Computed values

Al-terminated RuAl(100) surface covered by a layer of O atoms, 9.8 O atoms/nm² / rev-vdW-DF2 (remark: this method missed its lab check on pure metals; the layer reconstructs the surface, and other reconstructions may be lower) / mean adsorption energy per adsorbed O atom with respect to gaseous H2O minus H2, negative = exothermic -1.13 eV